Q: What does rev-vdW-DF2 give for the reaction HCOOH* → HCO* + OH* on Mo(321) precovered with 2.4 (Cp) per nm² (1.67 nm² surface supercell) (remark: this method missed its lab check on clean surfaces' barriers; the layer rearranges into a lower form than its reference; the layer has a lower arrangement that the search missed)?
A: The E$_{TS}$ − E(separately adsorbed products) is 1.74 eV.

Q: What does optB88-vdW//rev-vdW-DF2 give for the surface reaction SiH_ad → H_ad + Si_ad on Ru(0001) in the presence of 11.8 preadsorbed F per nm² (1.02 nm² surface supercell) (remark: the same calculation in rev-vdW-DF2 missed its lab check on clean surfaces' barriers; only an estimate, as no saddle converged)?
A: The E$_{TS}$ − E(separately adsorbed products) is 0.58 eV.